First-principles data

An O atom (bonded to 1 Ga and 2 Zn; 2.51 Å from the defect) at interstitial H (charge -1; as H on metal; nearest metals Zn at 1.8 Å, In at 1.9 Å, Zn at 2.5 Å, Ga at 2.8 Å and In at 3.1 Å) in low-density amorphous structure of InGaZnO$_{4}$ at 5.53 grams per cubic centimetre was studied in LAK on r²SCAN geometries (remark: such values missed their lab check; a learned potential made the glass; usually not the lowest form at this charge), where its ¹⁷O C_Q equals 4.79 MHz.